First-principles data

At the r²SCAN level, Ti2Mn3Al (P63/mmc) (ISPIN = 1) shows a density of 6.11 g/cm³, a cohesive energy of 3.89 eV/atom and a states at Fermi level of 0.566 per eV per atom.
At the r²SCAN level, Co3Au (Pbcm) shows a density of 12.50 g/cm³, an energy above competing phases of 33 meV/atom, a cohesive energy of 4.37 eV/atom and a states at Fermi level of 0.63 per eV per atom.
At the r2SCAN+rVV10 level, Ge2TeS6 (C2) shows a formation energy of -0.24 eV/atom.
At the r²SCAN level, the (1-10) face of Cs10MoAs14O2S2I2 (P1) (remark: perhaps lowered by a distortion) shows a surface energy of 0.11 J/m2.
According to r²SCAN, Th2MnFeCo2Si4 (P-4m2) has a volume of 16.4 Å³/atom.
According to r2SCAN+rVV10, CuMoTe2S6 (P1) has a formation energy of -0.31 eV/atom.
At the r²SCAN level, Ni3Cu4Si6 (P-4m2) (ISPIN = 1) shows a calculated band gap of 0.00 eV.
According to r2SCAN+rVV10, MnSi2Bi (P-1) has a density of 7.35 g/cm³, an energy above competing phases of 114 meV/atom, a cohesive energy of 4.00 eV/atom and a states at Fermi level of 0.17 per eV per atom.
According to r²SCAN, Mn3FeTiN4 (Cmm2) (remark: the magnetic order is undecided) has a largest atomic moment of 3.32 μB and a magnetisation of 0.00 T.
At the r²SCAN level, NiPd3Au6 (C2/m) (remark: the magnetic order is undecided) shows a largest atomic moment of 0.97 μB, a magnetisation of 0.00 T, a size of the spin polarisation at Fermi level of 0.00 % and a lead of parallel spins over the best other order of -2.4 meV per magnetic atom.
According to r²SCAN, Sc2Pd3PtGa2 (Pn-3m) has an energy above competing phases of 33 meV/atom and a states at Fermi level of 0.44 per eV per atom.
At the r2SCAN+U level, Fe2MoO6 (Pbcn) shows a bulk modulus of 199 GPa.
According to r²SCAN, Mn2CoRu5 (Pmm2) has a magnetisation with spins free to turn of 0.09 T and a lead of the lowest order, collinear or not, over parallel spins of 250 meV per magnetic atom.
According to r²SCAN, LiMgCo3Sn3 (P-3m1) has a volume of 17.5 Å³/atom.
At the r2SCAN+U level, the (010) surface of orthorhombic FeGaO3 (Pna21) shows a surface energy of 1.43 J/m2.
According to r2SCAN+rVV10, BiSb2Se5 (P-3m1) has a volume of 27.5 Å³/atom.